Simulation summary

Within HSE06, a missing C atom neighboring a vanadium-on-Si substitution in 4H-silicon carbide (4H polytype, charge 0, spin 1/2, on the hexagonal site of C and the hexagonal site of Si, about Cs symmetry, nucleus: C with 4 Si at 1.87 to 1.89 Å, 3.46 Å from the atom with the most spin, mean of 2 alike) is found to have a smallest-magnitude principal value of the ¹³C hyperfine tensor of -12.3 MHz, an A(¹³C) principal value (second largest in magnitude) of -12.6 MHz, a principal ¹³C hyperfine coupling constant of largest magnitude of -18.0 MHz and a part of the ¹³C hyperfine constant a_iso due to core-electron spin polarization of 1.88 MHz.

A substitutional S impurity neighboring a substitutional Ge impurity in carbon [Fd3̄m, #227] (charge -1, spin 1/2, about Cs symmetry, nucleus: C with 4 C at 1.53 to 1.55 Å, 2.36 Å from the atom with the most spin, mean of 2 alike) was studied in HSE06, where its smallest-magnitude principal value of the ¹³C hyperfine tensor equals 24.7 MHz, its A(¹³C) principal value (second largest in magnitude) equals 24.9 MHz, its principal ¹³C hyperfine coupling constant of largest magnitude equals 28.5 MHz and its part of the ¹³C hyperfine constant a_iso due to core-electron spin polarization equals -0.34 MHz.